{"formula": "Zn6Se5Te", "sg": "R3, rhombohedral", "xc": "GLLB-SC", "hole eff. mass (directional harmonic avg.) [m0]": 0.325}
{"formula": "K2CdF2I2", "sg": "P4/mmm, tetragonal", "xc": "SevenNet-l3i5+D3(BJ) (machine-learned potential)", "lowest zone-centre optic mode frequency (negative when imaginary) [1/cm]": 38.90}
{"formula": "Na2TaNbO6", "sg": "R3, rhombohedral", "case": "+1% axial strain in the [0001] direction", "xc": "PBEsol", "remark": "doubtful", "hole eff. mass (directional harmonic avg.) [m0]": 3.133}
{"formula": "Pb2BiTaO6", "sg": "Fm-3m, cubic", "xc": "SevenNet-l3i5 (machine-learned potential)", "lowest zone-centre optic mode frequency (negative when imaginary) [1/cm]": -203.5}
{"formula": "VTa5C6", "sg": "P-3m1, trigonal", "xc": "PET-OMAD-S (machine-learned potential)", "volume [Å^3/atom]": 11}
{"formula": "Hg3ZnTe4", "sg": "P-4m2", "case": "+2.4% biaxial strain in the (001) plane, other dimensions held", "xc": "PET-OMAD-S (machine-learned potential)", "E_strained − E_unstrained [meV per atom]": 10.00, "average in-plane stress (tensile positive) [GPa]": 1.929}
{"formula": "SnSi7C8", "sg": "P3m1, trigonal", "xc": "revPBE+D3(BJ)", "hole eff. mass (directional harmonic avg.) [m0]": 0.624}
{"formula": "Sr2HfSnO6", "sg": "I4/m, tetragonal", "xc": "TPSS", "remark": "doubtful", "hole eff. mass (directional harmonic avg.) [m0]": 1.978}
{"formula": "InGa2Sb3", "sg": "Cm, monoclinic", "case": "44% unlike-species pairs, Cm ordering", "xc": "PW91", "theoretical bandgap [eV]": 0.0}
{"formula": "TlAlPAs", "sg": "R3m, rhombohedral", "xc": "GW (G0W0 from PBE)", "theoretical minimum direct band gap [eV]": 0.659}
{"formula": "Na3LiBrCl3", "sg": "Ima2", "xc": "SevenNet-l3i5+D3(BJ) (machine-learned potential)", "volume [Å^3/atom]": 27}
{"formula": "Ta", "sg": "Fm-3m, cubic", "xc": "PBE", "near-Fermi-level density of states (DOS, window half-width ≈ 0.2 eV) [states/eV per atom]": 1.228, "mean Fermi velocity ⟨vF⟩ [10⁵ m/s]": 5.523, "structural energy difference ΔE relative to the bcc phase [meV per atom]": 235.0}
{"formula": "AuBr", "sg": "I41/amd", "case": "at 6 GPa", "xc": "r2SCAN", "theoretical bandgap [eV]": 1.5}
{"formula": "GaB3P4", "sg": "P-43m", "xc": "PBE", "heat of formation [eV/atom]": -0.2}
{"formula": "In2GaP3", "sg": "Cm, monoclinic", "xc": "MACE-MPA-0 (machine-learned potential)", "remark": "without LO-TO splitting", "highest phonon wavenumber at q = 0 (without LO–TO splitting) [1/cm]": 339}
{"formula": "Ga5Al3As4Sb4", "sg": "Cm, monoclinic", "case": "-1% axial strain in the [100] direction", "xc": "LDA", "E_strained − E_unstrained [meV per atom]": 0.926, "stress along the uniaxial loading direction (positive for tension) [GPa]": -1.115}